Formula  Case  Theory  Remark  Result
Si(100)-(2×1):OH,H (1 OH + 1 H per dimer, all OH on one side of the row)  reaction O-H* + ZrCl4 → O-ZrCl3* + HCl (first ligand exchange), 1.18 nm² cell  rev-vdW-DF2//r2SCAN+rVV10  r2SCAN+rVV10 missed its lab check on barriers  energy barrier relative to the adsorbed reactants 0.61 eV; barrier height measured from the separated reactants -0.52 eV; Ea,rev (from adsorbed products) 0.12 eV; overall activation energy (maximum energy increase from any state to any later state, including desorption) 0.65 eV
α-cristobalite SiO2(101) with 4.9 × 10¹⁴ F atoms per cm²  ligand transfer F* + Ga(CH3)3 → CH3* + GaF(CH3)2, which hands CH3 to a top Si atom (originally bonded to 3 O and 1 F), 1.63 nm² cell  HSE06-D3(BJ)//r2SCAN+rVV10  r2SCAN+rVV10 missed its lab check on barriers  activation barrier relative to the adsorbed state 1.05 eV; ETS − E_separated reactants 0.63 eV; Ea,rev (from the adsorbed products) 0.97 eV; overall energy barrier, desorption included (largest energy rise from any state to any later state) 1.05 eV